water-induced Si–F bond scission in the Si(SiH$_3$)$_3$–F cluster model of post-halogen-etch Si in aqueous media (no added explicit water, 1 mol L⁻¹ etchant, direct reaction path bypassing any adduct) was studied in PBE0-D3(BJ)/SMD//B3LYP-D4 (remark: this method missed its lab check), where its Gibbs energy barrier at 25 °C (largest rise from the reactants or any minimum reached first) equals 130.2 kJ/mol and its log10 of the Eyring rate per bond in s⁻¹ (25 °C, in pure water) equals -10.0.
Rh(MeCp)(chd) adsorbed on Rh(211) precovered with 7.9 NH per nm² (1.78 nm² cell, chd: 1,3-cyclohexadiene) was studied in r2SCAN+rVV10//rev-vdW-DF2 (remark: the same calculation in rev-vdW-DF2 missed its lab check on clean surfaces; an adsorbate's ring lies on the surface, and has nearly left its metal; the slab's lower magnetic state isn't used; it binds differently on the clean surface), where its change in adsorption energy from the clean surface (positive if weaker) equals 2.45 eV.
N in an interstitial position in zinc-blende Ge$_{0.5}$Si$_{0.5}$ in F$\bar{4}$3m (ordered approximant, net defect charge +1 e) was studied in HSE (remark: rough, as its electronic state depends on the k-points), where its distance from N to Si (the 2 nearest Si) equals 1.76 Å, its stretching force constant between N and Si (the 2 nearest Si) equals 14.9 eV/Å², its distance from N to Ge (the nearest Ge) equals 1.84 Å and its stretching force constant between N and Ge (the nearest Ge) equals 16.8 eV/Å².
Within r²SCAN, S on O's site next to a vacancy of Zn in wurtzite ZnO in P63mc (charge 0, Cs symmetry, local vibrational mode: the 4th highest of 4 found about its light atoms, in a phonon gap) (remark: its lab check passed, but had no case like this) is found to have an isotope shift of the harmonic wavenumber (³⁴S in place of ³²S at the defect's S) of -4.2 cm-1.
A Ga atom (bonded to 4 O; 3.29 Å from the defect) at an O vacancy holding two H (charge +2; as one H on metal and a hydroxyl; the missing O was bonded to 1 Ga and 3 Zn; nearest metals Ga at 1.6 Å, Zn at 2.1 Å, Zn at 2.1 Å, Zn at 2.6 Å and In at 3.4 Å) in a-In–Ga–Zn–O with cation ratio In:Ga:Zn = 1:3:6 was studied in HSE06 on r2SCAN geometries (remark: such values missed their lab check; a learned potential made the glass; the sign means little, as η is near 1), where its quadrupole coupling C_Q of ⁷¹Ga equals -13.5 MHz.
A Si–Mg defect pair (Si$_{Ga}$–Mg$_{Ga}$) in GaN (gallium nitride) (most stable geometry for each charge state) was studied in r²SCAN (remark: not checked against measurements), where its relaxation volume (charge 0) equals -2.7 Å³, its slope of the formation energy with tensile biaxial strain in the (001) plane (charge 0) equals 32 meV/%, its slope of the formation energy with tensile strain under uniaxial stress along [100] (charge 0, minimum over orientations) equals 0 meV/% and its slope of the formation energy with tensile strain under uniaxial stress along [100] (charge 0, maximum over orientations) equals 16 meV/%.
Within HSE06-D3(BJ)//r2SCAN+rVV10, the etch step (*Si)2SiBr2 → the surface without it + SiBr2(g) (SiBr2 leaving; once the site has reacted with 1 HBr) on H/Si(111) at a coverage of one H on every top-layer Si atom (in-plane cell area of 1.15 nm²) (remark: not checked against measurements) is found to have a reaction energy (to the adsorbed products, before desorption) of 2.59 eV.
Within r²SCAN, an In atom (bonded to 5 O; 2.01 Å from the defect) at an O vacancy with one H 4.0 Å away (charge -1; as H on metal; the missing O was bonded to 4 In; the metals nearest to the vacant site are In at 1.7 Å, In at 1.9 Å, In at 2.0 Å, Zn at 3.7 Å and Ga at 3.8 Å) in a-In–Ga–Zn–O with cation ratio In:Ga:Zn = 4:1:1 (remark: such values missed their lab check, which had only other elements; a learned potential made the glass; metals trap two of the electrons, and in HSE06 such forms are almost never as stable as charge +1) is found to have a quadrupole coupling C_Q of ¹¹⁵In of 167 MHz and a field-gradient asymmetry η of 0.89.